Simulation summary

Calculations on gaseous TaCl4Br with PBE0-D3(BJ) yield a closest Ta-Cl separation between the central atom and its ligands of 2.265 Å, a longest Ta–Cl coordination distance at the Ta center of 2.313 Å, a R(Ta-Br), central atom-ligand of 2.416 Å, an IAO atomic charge at the Ta center of 1.25 e and a net Bader charge on the Ta center of 2.55 e. Calculations on the reaction H2S → SH* + H* (dissociative adsorption) on (0001)-oriented Ru surface carrying 25% of a monolayer of O in hcp hollows with 2×2 ordering (1.01 nm² surface cell) with transition-state theory on RPBE//r2SCAN+rVV10 (remark: r2SCAN+rVV10 missed its lab check on barriers) yield a base-10 logarithm of the rate constant (s⁻¹) at 100 °C, with the adsorbed state as the initial state of 8.1, a base-10 logarithm of the rate constant (s⁻¹) at 200 °C, with the adsorbed state as the initial state of 9.1, a base-10 logarithm of the rate constant (s⁻¹) at 300 °C, with the adsorbed state as the initial state of 9.8 and a base-10 logarithm of the rate constant (s⁻¹) at 400 °C, with the adsorbed state as the initial state of 10.3. With DFT-LDA, we obtain for In-substituted wurtzite Ga$_{0.75}$Sc$_{0.25}$N (2.08% cation-site substitution) (zero pressure, one Ga$_{35}$Sc$_{12}$InN$_{48}$ SQS) (remark: not checked against measurements) a longitudinal wave velocity along the c axis at constant electric displacement of 7.23 km/s. With r²SCAN, we obtain for an O atom (bonded to 1 Ga and 2 Zn; 2.51 Å from the defect) at an O vacancy holding one H (charge +1; as H on metal; the missing O was bonded to 1 In, 2 Ga and 1 Zn; nearest metals Ga at 1.8 Å, Ga at 2.1 Å, In at 2.2 Å, Zn at 2.4 Å and Zn at 3.6 Å) in amorphous multicomponent oxide with In, Ga and Zn cations in a mole ratio of 1:2:1 (remark: not checked against measurements; a learned potential made the glass; without the cell's charged background, about 0.2 eV higher per unit of positive charge; with the core hole its sign may differ) an initial-state O 1s core-level binding energy shift relative to the O average in the defect-free film of -0.12 eV and an initial-state O 1s core-level binding energy shift relative to the same atom in the defect-free structure of 0.24 eV. With PBEsol + harmonic transition-state theory on rescaled r2SCAN geometries and vibrations, we obtain for Cl migration by the interstitial mechanism in TiSi2 (space group Fddd) (at rest Cl takes a site of Si and pushes that atom out, with a the shortest axis and c the longest, in the fastest direction, along [001], under 1 bar each of HCl and H2, as if the solution stayed dilute and no compound formed) (remark: not checked against measurements) a base-10 logarithm of the permeability in atoms per meter per second at 100 °C of -56.8, a base-10 logarithm of the permeability in atoms per meter per second at 400 °C of -24.1 and a base-10 logarithm of the permeability in atoms per meter per second at 800 °C of -8.9. Calculations on gaseous CoOBr2 (name: dibromooxocobalt) with binary-encounter-Bethe (BEB) theory on Hartree-Fock orbitals with an ωB97M-V threshold (remark: not checked against measurements; its ionization threshold is unsure; Hartree-Fock's electronic state may differ from DFT's) yield a total EI cross section (12 eV) of 0.105 Å², a total EI cross section (15 eV) of 1.58 Å², a total EI cross section (20 eV) of 4.20 Å², a total EI cross section (30 eV) of 7.55 Å², a total EI cross section (50 eV) of 10.3 Å² and a total EI cross section (70 eV) of 10.8 Å². With r²SCAN, we obtain for the tetragonal (P42/nmc) phase of Hf$_{0.5}$Zr$_{0.5}$O$_2$ doped with Mg on 3.12% of cation sites, with 1.56% of the O sites vacant for charge compensation (coherent with the (111) plane of the polar phase at +3% biaxial strain, in its own most stable orientation, one SQS supercell (Zr$_{16}$Hf$_{15}$MgO$_{63}$)) (remark: not checked against measurements; the tetragonal cell is distorted, and is tetragonal only on average) a shortest pseudocubic lattice parameter of 5.115 Å, an intermediate pseudocubic lattice constant of 5.132 Å and a longest pseudocubic axis of 5.256 Å. Calculations on the band of the scissor of SiH2 bonded to C and Si (one mode per cell) at the reacting site before the step SiH2CH3* → SiH* + CH4(g) (at two bonded surface atoms (Si-SiH2CH3 and Si-H)) on (110)-oriented silicon with hydrogen surface termination outside the reaction site (cell area 1.3 nm²) with r2SCAN+rVV10 (remark: not checked against measurements; this method's intensities are noisy on Si and Ge, and weak ones by twofold or more) yield an infrared intensity per cell for polarization perpendicular to the surface of 0.0 km/mol. With r2SCAN+rVV10, we obtain for the reaction Te (adatom) + Ge (top layer) → Te (top layer) + Ge (adatom) (incorporation of an adatom) on clean Si(001)-2×1, with its top layer of Ge (2.36 nm² supercell) a Hirshfeld charge of the Te atom (as an adatom) of -0.04 e. With r2SCAN+rVV10, we obtain for an untwisted (0°) bilayer of SnS$_2$ atop ZrS$_2$ with the bottom-to-top stacking sequence AbC BcA (sites labeled bottom to top, uppercase for anions and lowercase for cations, strained to the same lattice parameter) (remark: not checked against measurements) a stacking energy relative to AbC AbC of 13.13 meV per unit cell, a vdW gap d$_{vdW}$ (atomic plane to atomic plane) of 3.110 Å, an electrostatic potential of the top vacuum region relative to the bottom one of -41.1 mV, an ω$_{shear}$ (rigid layers) of 15.1 1/cm, an interlayer breathing mode of rigid layers of 35.1 1/cm and an electron transfer from the bottom layer to the top layer of 1.18 ×10¹² cm⁻². Calculations on a Hf atom (bonded to 6 O at 1.98 to 2.43 Å and 1 F at 2.29 Å; bonded to the added F; 2.2 Å into the amorphous HfO2 from the interface) at an O vacancy with added 2 F (charge 0; 0.8 Å into the amorphous HfO2 from the interface) in a stack of amorphous HfO2 on amorphous InGaZnO4 with r2SCAN ΔSCF on HSE06 geometries (remark: atoms' shifts narrowly missed their lab check; one small model of the interface; includes a wider rearrangement of the stack; atoms move off their sites; the frozen core made Hf's shifts 21% too large in test molecules) yield a Hf 4f CLS vs. the same atom with the defect absent of -0.13 eV. With ωB97M-V//r2SCAN+rVV10, we obtain for AsH$_3$ precursor or reactant on an unpassivated α-Al$_2$O$_3$(0001) surface (intact molecule, surface coverage 0.73 nm^-2) (remark: not checked against measurements) an adsorption energy (negative if bound) of -0.76 eV. Calculations on an Au atom occupying a Ni lattice site in fluorite-type NiSi$_2$ with GGA-PBEsol (remark: not checked against measurements) yield a principal value of the isotropic elastic dipole tensor, P (positive = expansive) of 14.5 eV. Calculations on the gas-phase reaction Ti(OMe)3(OiPr) → TiH(OMe)3 + Me2CO with ωB97M(2)//PBE0-D3(BJ) (remark: not checked against measurements; the saddle lies below the separated products) yield a one-step activation enthalpy at 298 K of 186.6 kJ mol⁻¹. With r2SCAN ΔSCF on r2SCAN+rVV10 geometries, we obtain for a Co atom (in C10H10Co2O4; bonded to 4 C, and to 3 Rh of the surface) of reacted dicobalt hexacarbonyl tert-butylacetylene (split into C10H10Co2O4 (on Rh) and 2 × CO (on Rh)) on bare Rh(111) (coverage 1.01 per nm²) (remark: not checked against measurements; other products may be lower; less sure for a transition metal in a compound) a core-level Co 2p3/2 binding-energy shift (relative to Co bonded to 5 C and Co in gaseous CCTBA, after adding the adsorbate-free surface's work function) of -2.92 eV, an initial-state part of the Co 2p3/2 shift (relative to Co bonded to 5 C and Co in gaseous CCTBA, after adding the adsorbate-free surface's work function) of -0.67 eV and a final-state (screening) part of the Co 2p3/2 shift (relative to Co bonded to 5 C and Co in gaseous CCTBA, after adding the adsorbate-free surface's work function) of -2.25 eV. Calculations on an O atom (bonded to 2 In and 1 Ga; 3.39 Å from the defect) at an O vacancy (charge 0; the missing O was bonded to 3 In and 1 Zn; nearest metals Zn at 1.6 Å, In at 1.6 Å, In at 2.3 Å, In at 2.5 Å and Ga at 3.6 Å) in a-InGaZnO$_4$ with HSE06 on r2SCAN geometries (remark: such values missed their lab check; a learned potential made the glass) yield a ¹⁷O quadrupole coupling C_Q (eQV_zz/h) of 5.43 MHz. Calculations on the band of the symmetric Si-Cl stretch of Cl bonded to Si (mixed with the skeletal bend at SiH bonded to two Cl and O; one mode per cell) at the reacting site after the step O-H* + SiHCl3 → O-SiHCl2* + HCl on a-SiO$_2$ with 4.1 surface OH sites per nm² (cell area 1.5 nm²) with r2SCAN+rVV10 (remark: not checked against measurements; one small patch, and a learned potential made the glass; the product may have lower forms; less sure, as it couples to atoms that were held) yield an infrared intensity per cell for polarization perpendicular to the surface of 0.1 km/mol. With HSE06-D3(BJ)//r2SCAN+rVV10, we obtain for the etch reaction ZnO(s) + 2 HCl(g) + CH3CN(g) → ZnCl2(CH3CN)(g) + H2O(g) of periodic bulk crystal of ZnO (space group P63mc) (remark: only r2SCAN+rVV10 has a lab check's verdict) an overall reaction energy per removed atom of -0.65 eV. Calculations on MoO$_2$Br$_2$* → MoOBr$_2$* + O* on the Si-terminated (10$\bar{1}$1) surface of hexagonal MoSi$_2$ with harmonic transition-state theory on rev-vdW-DF2 (remark: this method missed its lab check on barriers) yield a log10 of the forward rate constant in s⁻¹ at 200 °C of 5.1, a log10 of the forward rate constant in s⁻¹ at 300 °C of 6.5, a log10 of the forward rate constant in s⁻¹ at 400 °C of 7.5, a log10 of the reverse rate constant in s⁻¹ at 300 °C, per site at unit coverages of 2.1 and a log10 of the reactive sticking coefficient at 300 °C of 0.0. With ωB97M-V/SMD//B3LYP-D4, we obtain for the first transition state in the aqueous oxidation of the Si-Si bond of Si(SiH3)(NH2)(OH)-SiH3 (a cluster model of silicon with nitrogen) by H2O2 (3 further explicit waters, etchant at 1 mol/L, multistep oxidation; at this point: Si-O forms and 4 H transfers) a Si(central)–Si(leaving) Wiberg index of 0.90, a central Si atomic charge (IAO) of 1.01 e, an IAO-derived partial atomic charge on the Si being displaced of 0.32 e and a forming-bond Si–O Wiberg index of 0.44. With rev-vdW-DF2, we obtain for decomposition of adsorbed Co(CH$_2$CHCH$_2$)(CO)$_2$ to adsorbed Co(CO)$_2$ and adsorbed CH$_2$CHCH$_2$ on Co/Si-terminated CoSi(100) a TS Co···C distance (bond cleavage) of 2.94 Å, a rigid-slab imaginary frequency at the first-order saddle point, given as a positive number of 60 1/cm, a total net Bader charge of the adsorbed species in the TS geometry of -1.10 e and a ZPE correction to the forward barrier of -0.05 eV. Calculations on Ga/V co-doped tetragonal ZrO$_2$ (P42/nmc) with 6.25% Ga and 6.25% V on the cation sites (zero pressure, one Zr$_{28}$Ga$_2$V$_2$O$_{64}$ SQS) with DFT-LDA (remark: not checked against measurements; the tetragonal cell is distorted, and is tetragonal only on average) yield a shortest pseudocubic lattice parameter of 5.025 Å, an intermediate pseudocubic lattice constant of 5.040 Å and a longest pseudocubic axis of 5.143 Å. Calculations on Sc-substituted wurtzite AlN (8.33% cation-site substitution) ((0001) layer biaxially strained by -1%, one Al$_{44}$Sc$_4$N$_{48}$ quasirandom cell, no configurational averaging) with r2SCAN+rVV10 (remark: not checked against measurements) yield a longitudinal wave velocity along the c axis at constant electric displacement of 10.72 km/s. With r2SCAN+rVV10, we obtain for P42/nmc-phase HfO$_2$ with 6.25% Al cation substitution, charge-compensated by vacancies on 1.56% of O sites, plus uncompensated vacancies on another 1.56% of O sites (zero pressure, one Hf$_{30}$Al$_2$O$_{62}$ SQS) (remark: the tetragonal cell is distorted, and is tetragonal only on average; the cell is held, and may deform if free) a ⟨Z*⟩ of Al of 3.10 e, a ⟨Z*⟩ of Hf of 5.13 e and a ⟨Z*⟩ of O of -2.58 e. Calculations on Lu-terminated CrB-type LuSi(010) with a flat, clean surface (cut with its top layer 0.63 Å above the next (Si) layer, primitive surface cell) with r2SCAN + Boltzmann transport (remark: this method missed its lab check on pure metals) yield a drift-momentum loss fraction 1 − p on electron scattering (specular = 0) of 0.058, a dρ/d(1/t) per surface in the thick-film limit, averaged over transport directions of 2.41 μΩ cm nm, a Δρ·d per surface, thick-film limit, I ∥ [001] of 1.34 μΩ cm nm, a Δρ·d per surface, thick-film limit, I ∥ [100] of 3.49 μΩ cm nm, a drift-momentum loss fraction 1 − p on electron scattering, as calculated before relaxation (specular = 0) of 0.053 and a surface-scattering contribution to the resistivity–thickness product per surface, thick-film limit, for fully diffuse scattering (p = 0) of 41.29 μΩ cm nm. Calculations on a B atom occupying a Ga lattice site next to a Ga vacancy defect in Ga1 N1 (net spin moment: 2 μB for charge +1, 3 μB for charge 0) with r²SCAN (remark: the same atoms are lower as another defect; may be a broken-symmetry spin state; the spin is unsure) yield a configuration coordinate displacement ΔQ for the +1/0 transition of 1.23 amu^½ Å and a maximum atomic displacement between charge states +1 and 0 of 0.07 Å. With r2SCAN+rVV10, we obtain for an unsupported (110) nanosheet comprising 6 cationic layers of t-HfO$_2$ (P42/nmc) (hkl in the 3.6 × 3.6 × 5.2 Å cell setting, 2 HCl/26 Å² adsorbed on each face) (remark: not checked against measurements; it may have no barrier to the lower form; sensitive to the arrangement of H; only metastable) a magnitude of the vacuum-level step across the film of 0.01 eV. With CCSD(T) with measured sublimation enthalpies and rev-vdW-DF2's formation energy of the solid, we obtain for the reaction RhCp(CO)2(g) + 2 AlH3(N(CH3)3)(g) → RhAl(s) + AlCp(g) + 2 N(CH3)3(g) + 2 CO(g) + 3 H2(g) a 298 K reaction enthalpy of -0.45 eV. With ωB97X-D3(BJ), we obtain for gaseous Se(NH2) (name: amidoselenium) a harm. freq. (mode 1/6, ascending) of 144 1/cm, a harm. freq. (mode 2/6, ascending) of 806 1/cm, a harm. freq. (mode 3/6, ascending) of 950 1/cm, a harm. freq. (mode 4/6, ascending) of 1590 1/cm, a harm. freq. (mode 5/6, ascending) of 3610 1/cm and a harm. freq. (mode 6/6, ascending) of 3735 1/cm. Calculations on a substitutional As dopant next to a substitutional N dopant in C (space group Fd$\bar{3}$m) (charge 0, Cs symmetry, local vibrational mode: the only one found about its light atoms) with PBEsol at r2SCAN's lattice (remark: further local modes may be missing) yield a vibrational frequency in the harmonic approximation of 1473 1/cm. Calculations on Sc-doped AlN in the planar-constrained layered hexagonal phase (25% cation substitution, dopants sequentially filling neighboring (0001) planes) (Al$_{36}$Sc$_{12}$N$_{48}$ supercell, cell shape and volume relaxed to zero stress) with HSE06 on r2SCAN+rVV10 geometries (remark: not checked against measurements) yield an energy difference from the wurtzite phase, E − E$_{wurtzite}$ of 124.3 meV per formula unit. With PBEsol on r2SCAN geometries, we obtain for lanthanum in place of an tantalum atom in amorphous Ta$_{50}$Si$_{20}$N$_{30}$ (unweighted average over sites) (remark: not checked against measurements; a learned potential made the glass; some hops end in hardly any well; only 1 site gave a value; sites were chosen for an easy hop of the host's atom) an E$_m$ into a neighbouring V_Ta of 1.27 eV and an E$_a$(vacancy hop) − E$_a$(Ta self-hop), from barrier difference minus vacancy binding of -1.66 eV.